With transition-state theory on r2SCAN+rVV10, we obtain for H2 adsorbed on methylated a-SiO2 (SiOCH model, 2.8 Si-CH3/nm², 1.4 OH/nm²) after the reaction O-H* + MoO2Br2 → O-MoO2Br* + HBr (lateral cell area: 1.45 nm²) (remark: not checked against measurements; one patch of a glass that a learned potential made; the slab may have a lower form) a log₁₀ of the Arrhenius prefactor for desorption of the intact molecule, in s⁻¹, at 250 °C of 12.3, a log10 of the first-order rate constant for molecular desorption in s⁻¹ at 150 °C of 12.8, a log10 of the first-order rate constant for molecular desorption in s⁻¹ at 250 °C of 12.7, a log10 of the first-order rate constant for molecular desorption in s⁻¹ at 350 °C of 12.6 and a log10 of the first-order rate constant for molecular desorption in s⁻¹ at 450 °C of 12.6.
With transition-state theory on r2SCAN+rVV10, we obtain for H2 adsorbed on a full inhibitor layer of acetylacetone (enol) (bound by Hacac + NH2* → C5H7O2* + NH3; 3.4 per nm²) on a-Si3N4 surface bearing 4.3 NH2 groups and 4.3 NH groups per nm² (lateral cell area: 1.16 nm²) (remark: this method missed its lab check on layers' densities and losses; one patch of a glass that a learned potential made; the slab has a lower form) a log₁₀ of the Arrhenius prefactor for desorption of the intact molecule, in s⁻¹, at 250 °C of 12.8, a log10 of the first-order rate constant for molecular desorption in s⁻¹ at 250 °C of 13.0, a log10 of the first-order rate constant for molecular desorption in s⁻¹ at 350 °C of 13.0 and a log10 of the first-order rate constant for molecular desorption in s⁻¹ at 450 °C of 12.9.
Calculations on MoO2Cl2 adsorbed on a full inhibitor layer of pyrrole (bound by pyrrole → C4H4N* + ½ H2; 3.9 per nm²), less one molecule per cell, on bare TiN(100) (1.78 nm² cell) with transition-state theory on r2SCAN+rVV10 (remark: not checked against measurements; with estimated vibrations) yield a log₁₀ of the Arrhenius prefactor for desorption of the intact molecule, in s⁻¹, at 400 °C of 19.1.
Calculations on tetrakis(dimethylamido)titanium adsorbed on a full inhibitor layer of acetic acid (bound by AcOH + OH* → C2H3O2* + H2O; 4.1 per nm²) on amorphous TiO2 with 4.1 OH/nm² (lateral cell area: 1.46 nm²) with transition-state theory on r2SCAN+rVV10 (remark: not checked against measurements; one patch of a glass that a learned potential made; with estimated vibrations) yield a log₁₀ of the Arrhenius prefactor for desorption of the intact molecule, in s⁻¹, at 250 °C of 18.8.